{"compound": "trigonal BaTlGeH", "space_group": "P3m1, #156", "method": "r2SCAN+rVV10", "magnetic moment per atom [μB/atom]": 0.00}
{"compound": "Si: silicon with 2 C added and 4 Si removed, in charge state −2, structure 40d60c", "method": "r2SCAN", "net change in energy since the start [eV]": -0.96}